Relaxed structures from a DFT study of Ni on Al's site in GaAlSb2 (P-4m2)

They can include metastable forms and reference structures, such as a clean host or a free molecule. Learned potentials proposed many of the starting structures, and made any amorphous part.

A periodic cell (Al11Ga12NiSb24, charge +1), relaxed in DD-RSH-CAM:
48
Lattice="-4.3383 -8.6766 -6.1288 4.3383 -8.6766 6.1288 -8.6766 4.3383 6.1288" pbc="T T T"
Al -6.618 -6.486 -3.062
Sb -2.159 -8.626 -1.622
Sb -2.194 -4.427 -1.641
Sb -2.172 -13.025 -1.524
Sb -6.51 -8.679 -1.547
Sb -6.547 -4.321 -1.502
Ga -4.297 -8.668 -0.07
Ga -4.314 -4.358 -0.067
Ga -0.026 -17.278 0.034
Ga -0.018 -13.025 0.03
Ga -8.654 -8.69 0.004
Ga -8.679 -4.295 0.072
Sb -4.343 -10.831 1.517
Sb -0.023 -10.831 1.541
Sb -4.333 -6.515 1.518
Sb -0.013 -6.506 1.505
Sb -4.281 -2.179 1.497
Sb 0.025 -2.18 1.492
Sb -8.644 -6.522 1.565
Sb -0.067 -15.161 1.665
Sb -8.62 -2.167 1.689
Ni -10.854 -2.191 2.927
Al -10.836 -6.519 3.033
Al -2.17 -6.514 3.044
Al -2.128 -2.166 3.022
Al -6.484 -10.826 3.081
Al -2.191 -10.839 3.061
Al 2.143 -10.845 3.062
Al -6.473 -6.531 3.088
Al -6.392 -2.188 3.064
Sb -2.194 -8.673 4.604
Sb 2.162 -8.663 4.606
Sb -6.475 -4.348 4.62
Sb -2.166 -4.331 4.575
Sb -6.482 -0.005 4.606
Sb -6.509 -12.978 4.662
Sb -6.495 -8.692 4.671
Ga -8.722 -0.022 6.033
Ga -0.017 -8.663 6.111
Ga -8.706 -4.342 6.063
Ga -4.308 -4.346 6.137
Ga -0.011 -4.332 6.113
Ga -4.319 -8.716 6.202
Sb -4.352 -6.501 7.701
Sb -0.082 -6.497 7.673
Sb -4.318 -2.178 7.692
Al -2.207 -6.48 9.242
Al -6.52 -2.168 9.157

A periodic cell (Al11Ga12NiSb24, charge +1, net moment 2 μB), relaxed in DD-RSH-CAM:
48
Lattice="-4.3383 -8.6766 -6.1288 4.3383 -8.6766 6.1288 -8.6766 4.3383 6.1288" pbc="T T T"
Al -6.567 -6.509 -3.084
Sb -2.188 -13.002 -1.543
Sb -6.505 -8.674 -1.521
Sb -2.164 -8.624 -1.546
Sb -2.164 -4.394 -1.546
Sb -6.505 -4.348 -1.53
Ga -0.035 -13.04 -0.012
Ga -8.663 -8.673 0.008
Ga -4.307 -8.683 -0.029
Ga -0.021 -8.689 -0.03
Ga -8.642 -4.303 0.022
Ga -4.309 -4.337 -0.033
Sb -0.084 -15.187 1.549
Sb -0.016 -10.861 1.536
Sb -4.351 -10.848 1.546
Sb -4.344 -6.51 1.536
Sb 0.004 -6.505 1.522
Sb -4.301 -2.166 1.533
Sb 0.021 -2.154 1.533
Sb -8.657 -6.499 1.564
Sb -8.613 -2.164 1.595
Ni -10.866 -2.17 2.93
Al -2.163 -6.5 3.033
Al -2.14 -2.16 3.047
Al 2.143 -10.88 3.064
Al -6.499 -10.843 3.087
Al -2.177 -10.849 3.054
Al -10.836 -6.472 3.062
Al -6.488 -6.52 3.083
Al -6.443 -2.167 3.061
Sb -6.5 -13.005 4.648
Sb -6.502 -8.684 4.647
Sb -2.177 -8.664 4.585
Sb 2.152 -8.687 4.584
Sb -6.498 -4.338 4.615
Sb -2.176 -4.336 4.593
Sb -6.494 0.002 4.619
Ga -4.307 -8.704 6.148
Ga -0.012 -8.671 6.108
Ga 4.306 -8.649 6.112
Ga -4.331 -4.344 6.134
Ga -0.01 -4.337 6.115
Ga -8.696 0.013 6.094
Sb -4.356 -6.515 7.693
Sb -0.058 -6.508 7.675
Sb -4.327 -2.172 7.693
Al -2.198 -6.492 9.218
Al -6.517 -2.166 9.171
